DFT results

DFT-r2SCAN run on β-Al2TiO5 (space group Cmcm), +1.5% biaxial strain in the (100) plane finished: largest O–ligand distance in the first coordination shell = 2.176 angstrom, strain component in the direction normal to (100) = -1.250 %
DFT-r2SCAN run on Ca₂CuO₃ (space group Immm) finished: largest O–ligand distance in the first coordination shell = 1.937 angstrom
DFT-r2SCAN run on B-Ta₂O₅, (001) plane strained biaxially by -0.5% finished: largest O–ligand distance in the first coordination shell = 2.162 angstrom, strain component in the direction normal to (001) = 0.393 %
DFT-r2SCAN run on Ta6O (space group C2/m), at 5 GPa finished: largest O–ligand distance in the first coordination shell = 2.243 angstrom, relative volume change = -2.080 %